Computed values

Formula & Functional & Result \\
\hline
tetragonal MgF$_{2}$ (101)/tetragonal GeO$_{2}$ (100) heterojunction & r²SCAN+rVV10 with HSE06 band edges & valence band discontinuity ΔE$_{v}$ (positive if higher in MgF$_{2}$) -2.79 eV; conduction band discontinuity ΔE$_{c}$ (positive if higher in MgF$_{2}$) 3.09 eV \\
cubic SiGe (110)/cubic GaAs (110) heterojunction & r²SCAN+rVV10 with HSE06 band edges & valence band discontinuity ΔE$_{v}$ (positive if higher in SiGe) 0.217 eV; conduction band discontinuity ΔE$_{c}$ (positive if higher in SiGe) -0.0811 eV \\
orthorhombic AlGaN$_{2}$ (010) [wurtzite (10-10)]/tetragonal MnF$_{2}$ (100) heterojunction & r²SCAN+rVV10 with HSE06 band edges & valence band discontinuity ΔE$_{v}$ (positive if higher in AlGaN$_{2}$) -0.437 eV; conduction band discontinuity ΔE$_{c}$ (positive if higher in AlGaN$_{2}$) -0.866 eV \\
cubic KMgF$_{3}$ (100)/tetragonal K$_{2}$MgH$_{4}$ (001) heterojunction & r²SCAN+rVV10 with HSE06 band edges & valence band discontinuity ΔE$_{v}$ (positive if higher in KMgF$_{3}$) -4.08 eV; conduction band discontinuity ΔE$_{c}$ (positive if higher in KMgF$_{3}$) 1.11 eV \\
InSe (0001) (P6$_{3}$/mmc)/monoclinic SrAl$_{4}$O$_{7}$ (110) heterojunction, coincidence cell 2 & r²SCAN+rVV10 with HSE06 band edges & valence band discontinuity ΔE$_{v}$ (positive if higher in InSe) 0.876 eV; conduction band discontinuity ΔE$_{c}$ (positive if higher in InSe) -3.59 eV \\
hexagonal PbI$_{2}$ (0001) [4H polytype]/hexagonal MoSe$_{2}$ (0001) heterojunction & r²SCAN+rVV10 with HSE06 band edges & valence band discontinuity ΔE$_{v}$ (positive if higher in PbI$_{2}$) -1.10 eV; conduction band discontinuity ΔE$_{c}$ (positive if higher in PbI$_{2}$) -0.298 eV \\
rock-salt KH (100)/cubic BaO (100) heterojunction & r²SCAN+rVV10 with HSE06 band edges & valence band discontinuity ΔE$_{v}$ (positive if higher in KH) -0.326 eV; conduction band discontinuity ΔE$_{c}$ (positive if higher in KH) 0.953 eV \\
fluorite CaF$_{2}$ (110)/scheelite CaWO$_{4}$ (001) heterojunction, coincidence cell 3 & r²SCAN+rVV10 with HSE06 band edges & valence band discontinuity ΔE$_{v}$ (positive if higher in CaF$_{2}$) -1.53 eV; conduction band discontinuity ΔE$_{c}$ (positive if higher in CaF$_{2}$) 2.38 eV \\
cubic SrS (100)/orthorhombic SrCaSn (001) heterojunction & r²SCAN+rVV10 with HSE06 band edges & valence band discontinuity ΔE$_{v}$ (positive if higher in SrS) -3.12 eV; conduction band discontinuity ΔE$_{c}$ (positive if higher in SrS) -0.320 eV \\
monoclinic ZrSe$_{3}$ (001)/cubic SrN$_{2}$O$_{6}$ (100) heterojunction, coincidence cell 2 & r²SCAN+rVV10 with HSE06 band edges & valence band discontinuity ΔE$_{v}$ (positive if higher in ZrSe$_{3}$) 3.99 eV; conduction band discontinuity ΔE$_{c}$ (positive if higher in ZrSe$_{3}$) -0.844 eV \\
F-43m CdSe(110) on R-3m BaTiF6(01-12) & r²SCAN+rVV10 with HSE06 band edges & valence band discontinuity ΔE$_{v}$ (positive if higher in CdSe) 4.60 eV; conduction band discontinuity ΔE$_{c}$ (positive if higher in CdSe) -0.643 eV \\
Fm-3m AgBr(100) on I4/mmm Ba3In2O6(001) & r²SCAN+rVV10 with HSE06 band edges & valence band discontinuity ΔE$_{v}$ (positive if higher in AgBr) 1.19 eV; conduction band discontinuity ΔE$_{c}$ (positive if higher in AgBr) 1.02 eV \\